We ran hybrid DFT (HSE06) on Sr3PbO4 in Pm-3m and found that its effective mass of electrons is 0.33 m₀.

When Ba3PtPd8 in R-3m is calculated with DFT (r2SCAN), the mean density of states in a window of roughly ±0.4 eV centred on EF is 0.611 states/eV per atom, the arithmetic mean of the Voigt and Reuss shear moduli is 29.99 GPa, the isotropic Young's modulus in the Voigt–Reuss–Hill (VRH) scheme is 81.68 GPa, the elastic stiffness coefficient c11 is 133.8 GPa, the elastic stiffness coefficient c12 is 84.14 GPa and the elastic stiffness coefficient c13 is 74.50 GPa.

We ran mTASK on BaIrPtSe6 in P312 and found that its mean density of states in a window of roughly ±0.2 eV centred on EF is 0.798 states/eV per atom.

We ran hybrid DFT (HSE06) on Rb2PbCl4 in C2/m (remark: doubtful: it relaxed to a cell whose proportions differ from the given one's by over 8%) and found that its atomic volume is 34.4 Å³/atom.